Q: What does MS-PBEl give for an AlGeO3(10-10) slab [No. 162] (16.8 Å film) (remark: doubtful: it includes the strain energy of another functional's geometry)?
A: The surface energy is 1.25 J/m².

Q: What does r2SCAN give for a Ge_Ga center in Ag2Ga2S3Te [No. 5] (1 in 8)?
A: The substitution energy is 2.03 eV.

Q: What does HSE06 give for a Bi_Se center in AlCu2GaSe4 [No. 121] (1 in 16)?
A: The calculated gap between filled and empty levels is 0.000 eV.

Q: What does r²SCAN+SOC give for the (010) surface of Pt2B [Pnnm] (11.2 Å film)?
A: The work function is 5.09 eV.